Formula	Symmetry	System	Functional	Remark	Result
FNbP	Cmmm, #65	-	vdW-DF	-	electronic DOS in a window of about ±0.2 eV centered on the Fermi energy 0.441 states/eV per atom
InGaSSe	P3m1	+3.6% biaxial strain in the (0001) plane	r2SCAN+D4	-	V/N 26.7 Å3/atom
ScInN2	Pmn21	+0.8% uniaxial strain along [001]	r2SCAN+D3(BJ)	-	theoretical minimum direct band gap 1.936 eV
EuCuP	P63/mmc	-	DFT (PBEsol)	-	net magnetization 2.33 μ_B/atom
BiO3Ru	Pm-3m, #221	-	HSE06 hybrid DFT	-	net magnetization 0.22 μ_B/atom
CdMnO6Sn2	R3, #146	-	DFT (PBE)	doubtful	electronic DOS in a window of about ±0.2 eV centered on the Fermi energy 0.058 states/eV per atom; spin polarization ratio near the Fermi energy 81.87 %
CsCl-type CsI	Pm-3m, #221	at 4 GPa	DFT (PBE)	-	mh* (harmonic average over directions) 0.719 m0
PSbSnZn	Pmm2, #25	-	DFT (PBE)	without LO-TO splitting	highest Γ-point phonon frequency 286 cm^-1
AuCdF6V	P-31c, #163	-	r2SCAN meta-GGA	-	net magnetization 0.22 μ_B/atom
FeO8Ta2V	Imm2, #44	-	r2SCAN meta-GGA	-	largest single-site spin moment (m_max) 4.110 μB
MoN3Ta2	P-6, #174	-	PET-OMat-S (machine-learned potential)	-	Voigt–Reuss–Hill shear modulus 144.1 GPa; aggregate Young's modulus Y (VRH) 373.7 GPa; elastic stiffness constant C11 469.6 GPa; elastic stiffness constant C12 247.7 GPa; elastic stiffness constant C13 184.0 GPa; elastic stiffness constant C33 587.9 GPa
HfVN2	P-6m2	-	PET-OMat-S (machine-learned potential)	-	B0 209 GPa
cubic perovskite BaO3Zr	-	at 12 GPa	rigid-ion Morse (force field)	-	lowest Γ-point phonon frequency excluding acoustic modes (imaginary reported as negative) 149.0 cm^-1
Al2Cu	P4/mmm, #123	-	LDA (VWN)	doubtful	mean Fermi speed 9.966 10⁵ m/s
SSe3W2	P3m1, #156	-	DFT-LDA	-	theoretical minimum direct band gap 1.328 eV
Mo2SSe3	P-6m2	-	SCAN	-	theoretical minimum direct band gap 0.981 eV
BeS2	Cccm, #66	+1.5% biaxial strain in the (001) plane	PET-OMat-S (machine-learned potential)	-	strain energy per atom 3.456 meV atom⁻¹; mean in-plane stress σ∥ (positive = tensile) 1.655 GPa
Al4O8Sn	C2/m, #12	-	rigid-ion Morse (force field)	without LO-TO splitting	highest Γ-point phonon frequency 909 cm^-1
HgMgSe10	C2/m, #12	-	DFT (PBEsol)	-	V/N 24.3 Å3/atom
Ag2BKN2	I4/mmm, #139	-	r2SCAN meta-GGA	-	V/N 15.1 Å3/atom
gamma-AlLiO2	-	-	DFT (PBE)	-	mh* (harmonic average over directions) 2.463 m0
KPZn	P6_3/mmc, #194	+2% biaxial strain in the (0001) plane, other dimensions held	HSE06@PBE	-	theoretical minimum direct band gap 1.542 eV
Cu4MgSn	F-43m, #216	-	MACE-MPA-0 (machine-learned potential)	-	V/N 14.9 Å3/atom
WMoO6	-	sheet, +0.75% biaxial strain in its plane	DFT-LDA	doubtful	electron affinity 7.45 eV